Calculated properties

We ran PBEsol on bulk diffusion of sulfur in bcc molybdenum (remark: the same calculation in r2SCAN missed its lab check) and found that its energy of substitutional S relative to the lowest-energy S configuration there is 0.00 eV and its energy penalty for S as an interstitial or interstitialcy relative to its most stable state there is 2.84 eV.